the aqueous cleavage of the Si-N bond of Si(NH2)2F-NHSiH3 (a cluster model of silicon nitride) by NH3, 3 further explicit waters, etchant at 1 mol/L, associative path
functional: LC-ωPBE-D3(BJ)/SMD//B3LYP-D4
remark: this method missed its lab check
Gibbs free energy of association of the separated reactants into the reactant complex at 25 °C: 30.1 kJ mol⁻¹
free-energy difference at 25 °C (first intermediate, an adduct, minus separated reactants): 23.6 kJ mol⁻¹
ΔG‡(TS2, H transfer) measured from the separated reactants at 25 °C: 23.3 kJ mol⁻¹
ΔG(IM2) relative to isolated reactants (adduct, T = 25 °C): -17.7 kJ mol⁻¹
Gibbs free energy of TS3 (Si-N bond formation) relative to the separated reactants at 25 °C: 49.3 kJ mol⁻¹
Gibbs free energy of the third intermediate (adduct) relative to the separated reactants at 25 °C: 29.2 kJ mol⁻¹

Ti-doped monoclinic Hf0.5Zr0.5O2 (P21/c) with 9.38% of cation sites substituted, no applied stress, one SQS realization with cell contents Zr15Hf14Ti3O64
functional: PBEsol
mean static dielectric constant at fixed strain: 21.0
lowest principal clamped static permittivity ε^S: 16.7
intermediate principal value of the clamped static dielectric tensor: 21.9
greatest principal value of the static relative permittivity tensor at zero strain change: 24.4

Ge-I, substitutional platinum
functional: HSE06
remark: a further charge may be stable; this method missed its lab check
max. stable charge state q: 0.00 e

gas-phase reaction ZnBr2 → ZnBr + Br
functional: ωB97M-V//PBE0-D3(BJ)
BDE at 298 K: 365.8 kJ mol⁻¹
ΔG_r at 298 K and 1 bar: 325 kJ mol⁻¹
ΔG_r at 500 K and 1 bar: 296 kJ mol⁻¹
ΔG_r at 700 K and 1 bar: 268 kJ mol⁻¹

baddeleyite-type HfO2, complex formed by substitutional titanium on the hafnium site and an oxygen vacancy, charge -1, spin 1/2, on the O site with 3 Hf at a mean 2.08 Å, about C1 symmetry, nucleus: O with 3 Hf at 2.10 to 2.22 Å and 1 Ti at 2.19 Å, 2.19 Å from the atom with the most spin
functional: HSE06
¹⁷O principal hyperfine coupling constant (smallest in magnitude): -0.04 MHz
intermediate-magnitude principal value of the ¹⁷O hyperfine tensor: 2.62 MHz
¹⁷O A-tensor eigenvalue of largest magnitude: 6.73 MHz
core contribution to the ¹⁷O Fermi contact term: -0.34 MHz

isolated neutral Ar–W diatomic system, lowest-lying electronic state obtained
functional: scalar-relativistic r2SCAN
energy separation of the two lowest-lying electronic configurations found at an internuclear distance of 1.8 Å: 0.75 eV
energy separation of the two lowest-lying electronic configurations found at an internuclear distance of 2 Å: 0.16 eV
energy separation of the two lowest-lying electronic configurations found at an internuclear distance of 2.2 Å: 0.29 eV
energy separation of the two lowest-lying electronic configurations found at an internuclear distance of 2.4 Å: 0.59 eV
energy separation of the two lowest-lying electronic configurations found at an internuclear distance of 2.6 Å: 0.73 eV
energy separation of the two lowest-lying electronic configurations found at an internuclear distance of 2.8 Å: 0.77 eV

Ru-site Ag in amorphous Ru70Ta30, sample mean, one value per site
functional: r2SCAN
remark: not checked against measurements; a learned potential made the glass
site-substitution energy against elemental bulk Ag and Ru: 1.56 eV

AlN(0001) with 0.75 ML NH2 + 0.25 ML NH3 on the surface Al atoms, (benzene)(1,3-cyclohexadiene)ruthenium adsorbed, surface cell area 1.00 nm²
functional: r2SCAN+rVV10
remark: not checked against measurements; the polar slab has an unscreened field
ΔE_ads for the molecularly adsorbed state (negative = stable): -0.62 eV

H2O* on Ru(0001)
functional: detailed balance with unit sticking on RPBE//rev-vdW-DF2
remark: the same calculation in rev-vdW-DF2 missed its lab check on binding energies
log10(k_des/s⁻¹) at 200 °C: 13.7
log10(k_des/s⁻¹) at 300 °C: 13.8
log10(k_des/s⁻¹) at 400 °C: 13.9

the aqueous cleavage of the Si-H bond of Si(SiH3)(NH2)(OH)-H (a cluster model of silicon with nitrogen) by HF2⁻, 3 further explicit waters, etchant at 1 mol/L, an alternative to the lowest path found, associative path
functional: DLPNO-CCSD(T)/CBS//B3LYP-D4 plus ωB97M-V/SMD solvation
remark: this method missed its lab check
Gibbs free energy barrier at 25 °C (largest rise from the reactants or any preceding minimum): 82.1 kJ mol⁻¹

gaseous RuCl2(OH), name: dichloro(hydroxo)ruthenium
functional: ωB97X-D3(BJ)
remark: a ground state's spin is unsure
highest Hirshfeld spin population among the chlorine atoms: 0.22
Hirshfeld fragment spin population ρ_spin of the hydroxo ligand: 0.23

PbCdLi2 (Fm-3m), geometry optimized at the r²SCAN level
functional: r2SCAN + Boltzmann transport with a constant mean free path
remark: this method missed its lab check; the mean Hall coefficient's sign depends on the scattering that is assumed; the bands' parts of the mean Hall coefficient nearly cancel, so unequal scattering could change even its sign
ordinary Hall coefficient for ω_cτ ≪ 1 at 295 K (R_H < 0 for electrons): 0.827 ×10⁻¹⁰ m³/C

short-circuited Cr(001)/BaTiO3(001)/Cr(001) capacitor with a tetragonal P4mm film, 16 cation planes thick, ending in TiO2 below and BaO above, bcc Cr strained to fit the film, single domain, polarized away from the top interface, reached by spontaneous reversal from the opposite polarity, planes counted from the interface that the polarization points away from
functional: r2SCAN+rVV10
remark: not checked against measurements
out-of-plane polar displacement of cations relative to anions in cation layer 7: 0.14 Å
out-of-plane polar displacement of cations relative to anions in cation layer 8: 0.15 Å
out-of-plane polar displacement of cations relative to anions in cation layer 9: 0.13 Å
out-of-plane polar displacement of cations relative to anions in cation layer 10: 0.14 Å
out-of-plane polar displacement of cations relative to anions in cation layer 11: 0.12 Å
out-of-plane polar displacement of cations relative to anions in cation layer 12: 0.13 Å

gas-phase reaction Ru(CO)4(CNMe) → Ru(CO)4 + CNMe, CNMe: methyl isocyanide
functional: ωB97M(2)//PBE0-D3(BJ)
remark: this method missed its lab check
BDE at 298 K: 166.0 kJ mol⁻¹

a free-standing (110) film of 6 cation layers cut from tetragonal (P42/nmc) ZrO2, indexed on a 3.6 × 3.6 × 5.2 Å cell, bare
functional: r2SCAN+rVV10
remark: not checked against measurements; it may have no barrier to the lower form; only metastable
avg. cation Bader charge, cation layer no. 1 from surface, avg. of both faces: 2.61 e
avg. cation Bader charge, cation layer no. 2 from surface, avg. of both faces: 2.68 e
avg. cation Bader charge, cation layer no. 3 from surface, avg. of both faces: 2.68 e

α-quartz SiO2 (P3221), As on Si's site, charge 0, spin 1/2, about C2 symmetry, nucleus: As with 4 O at 1.74 to 1.82 Å, part of the defect and with the most spin
functional: HSE06
remark: this charge is never the stable one
⁷⁵As nuclear quadrupole coupling constant: -76.1 MHz
electric field gradient asymmetry parameter: 0.50
spin-up minus spin-down electron count in the atom's Voronoi cell: 0.401 electrons
site-projected net spin of s character (PAW sphere): 0.166 electrons
p contribution to the site's PAW-sphere spin magnetisation: 0.088 electrons
atomic d spin population ρ_d (PAW sphere): 0.017 electrons

amorphous In-Zn oxide (In:Zn = 1:2), O atom (neighbours Zn at 2.04 Å (which has 4 O), Zn at 2.08 Å (4 O), In at 2.19 Å (4 O), In at 2.20 Å (6 O); 2.49 Å from the defect) at an O vacancy (charge +2; the missing O was bonded to 4 In; nearest metals In at 2.4 Å, In at 2.4 Å, In at 2.5 Å, In at 2.7 Å and Zn at 3.0 Å)
functional: HSE06 on r2SCAN geometries
remark: such values missed their lab check; a learned potential made the glass; the structure isn't a minimum in HSE06
¹⁷O QCC (C_Q): 5.52 MHz
quadrupolar asymmetry parameter η_Q: 0.44

the aqueous cleavage of the Si-N bond of Si(OH)3-NHCH3 (a cluster model of SiCN) by OH⁻, 3 further explicit waters, etchant at 1 mol/L, an alternative to the lowest path found, associative path
functional: DLPNO-CCSD(T)/CBS//B3LYP-D4 plus ωB97M-V/SMD solvation
remark: this method missed its lab check; ωB97M-V's Si-N barriers are far below those from measured etch rates
Gibbs free energy barrier at 25 °C (largest rise from the reactants or any preceding minimum): 56.9 kJ mol⁻¹

gas-phase dissociative ionization e⁻ + GeMeI3 → GeMeI2 + I⁺ + 2 e⁻
functional: PBE0-D3(BJ)//ωB97X-D3(BJ)
remark: not checked against measurements
thermodynamic threshold (T = 0 K): 12.97 eV

H-passivated Si(100)-2×1 with each dimer atom bonded to one H, reaction Si-H* + MoCl5 → Si-Cl* + MoHCl4 at a full inhibitor layer of butylphosphonic acid (bound by BuPO3H2 + H* → PC4H10O3* + H2; 5.1 per nm²), less one molecule per cell,, 1.18 nm² slab cell, gas phase at 10 Pa
functional: transition-state theory on rev-vdW-DF2//r2SCAN+rVV10
remark: not checked against measurements; a structure isn't fully relaxed; from a constrained structure, not a true saddle; with estimated vibrations
log10 of the net rate per site in s⁻¹ at 250 °C, ignoring competing reactions: -17.9
log10 of the net rate per site in s⁻¹ at 400 °C, ignoring competing reactions: -14.0
log10 of the net rate per site in s⁻¹ at 550 °C, ignoring competing reactions: -11.5

Au_2 cluster adsorbed on a freestanding MoS2 monolayer with a top-side S vacancy concentration of 1/16, most stable of the structures adsorbed flat
functional: r2SCAN+rVV10
closest Au···Au contact within the cluster: 2.55 Å
closest contact with a surface S atom: 2.53 Å
Q_Bader of the cluster: 0.06 e
net spin magnetization of the cluster by Hirshfeld partitioning: 0.0 μB
adhesion energy from a single-point free-cluster reference at the supported geometry (positive if bound): 1.23 eV

Ti (P6_3/mmc), tungsten diffusion via vacancies, replacing titanium, with a titanium-site vacancy as its partner
functional: optB86b-vdW on r2SCAN geometries
remark: not checked against measurements; a lower path may be missing
barrier to migration parallel to the (001) plane: 0.55 eV
upper bound on the 3D migration barrier: 0.59 eV
energy of the highest solute–vacancy exchange transition state above the lowest-energy solute–vacancy pair: 0.55 eV

SiCl3OC(CH3)(CHC(CH3)(O)) adsorbed on Si-terminated NiSi2(111)
functional: r2SCAN+rVV10//rev-vdW-DF2
remark: the same calculation in rev-vdW-DF2 missed its lab check on binding energies; a lower, chelated state may have been missed
ΔG of adsorption at 200 °C and a pressure of 10 Pa, harmonic adsorbate model: -0.35 eV
ΔG of adsorption at 300 °C and a pressure of 10 Pa, harmonic adsorbate model: -0.04 eV
ΔG of adsorption at 400 °C and a pressure of 10 Pa, harmonic adsorbate model: 0.27 eV

amorphous multicomponent oxide with In, Ga and Zn cations in a mole ratio of 5:1:3, O atom (neighbours Ga at 1.86 Å (which has 4 O), In at 2.10 Å (5 O), In at 2.27 Å (6 O); 2.73 Å from the defect) at an O vacancy (charge +2; the missing O was bonded to 1 In, 1 Ga and 2 Zn; nearest metals Zn at 2.0 Å, Zn at 2.3 Å, In at 2.6 Å, Ga at 2.9 Å and Ga at 3.2 Å), 1 eV broadening applied, energy calibrant: measured ZnO peak
functional: r2SCAN with half a core hole
remark: such values missed their lab check; a learned potential made the glass; includes a lasting rearrangement of the glass
onset energy of the oxygen K-edge NEXAFS spectrum at the 0.25 Mb level: 531.41 eV
absorption-weighted mean photon energy ⟨E⟩ at the O K edge from 528 to 548 eV: 538.37 eV
E_peak (O K-edge XAS, peak 1 of 4): 533.6 eV
energy of the 2nd of 4 peaks in the O K-edge XANES: 537.0 eV
O K-edge XANES peak position (peak 3 of 4): 539.1 eV
E_peak (O K-edge XAS, peak 4 of 4): 545.6 eV